Calculated properties

r²SCAN+SOC run on Zr2Ru3PdSi3 [Amm2], V_Si^{0} (next to 1 Pd, 6 Ru and 2 Zr), 36-atom host supercell, chemical potentials taken from the elemental phases (remark: doubtful: it includes the strain energy of another functional's geometry) finished: E_form = 2.35 eV
DFT (PBEsol) run on Sc4Al3N7 [C2/m], V_Al^{0} (site 1 of 2), 42-atom host supercell, chemical potentials taken from the elemental phases (remark: doubtful) finished: E_form = 7.77 eV
MACE-MPA-0 (machine-learned potential) run on Hf2Se3Te [C2/m], O_i^{0}, 24-atom host supercell, chemical potentials taken from the elemental phases (remark: doubtful: it includes the strain energy of another functional's geometry) finished: E_form = -1.79 eV
r²SCAN+D4+SOC run on BaAgGa3 [I4mm], neutral Ba vacancy, 25-atom cell, from the pure elements (remark: doubtful) finished: E_form = 3.67 eV